octafluorocyclobutane adsorbed on fluorinated monoclinic HfO2(-111), with 18.3 F per nm², coverage 0.76 per nm², intact by r2SCAN+rVV10 (remark: the surface is metastable, as it has a lower form) -> shortest F_ads–Hf_surf bond distance 2.85 Å, largest C-F bond length change, adsorbed minus free molecule 0.025 Å